Simulation summary

Calculations on AlB2-type scandium diboride in No. 191 with DFT-PBEsol yield a resistivity at 300 K of a square wire 8 nm wide of 17.9 μΩ cm.

With DFT-PBEsol, we obtain for δ-hafnium nitride a resistivity at 300 K of a square wire 8 nm wide of 16.9 μΩ cm.

Calculations on tetragonal ThB4 (thorium tetraboride) in No. 127 with DFT-PBEsol yield a resistivity at 300 K of a square wire 8 nm wide of 13.7 μΩ cm.

With DFT-PBEsol, we obtain for orthorhombic Sc2ZnB6 in No. 55 a resistivity at 300 K of a square wire 8 nm wide of 17.2 μΩ cm.

Calculations on rhombohedral V4C3 in No. 166 with DFT-PBEsol yield a resistivity at 300 K of a square wire 8 nm wide of 37.3 μΩ cm.

With DFT-PBEsol, we obtain for orthorhombic Sc2ZrN3 in No. 71 a resistivity at 300 K of a square wire 8 nm wide of 21.0 μΩ cm.

Calculations on monoclinic Zr5AlSi2N in No. 15 with DFT-PBEsol yield a resistivity at 300 K of a square wire 8 nm wide of 115.6 μΩ cm.

Calculations on Zr3BeB5 in P-62m with DFT-PBEsol yield a resistivity at 300 K of a square wire 8 nm wide of 23.1 μΩ cm.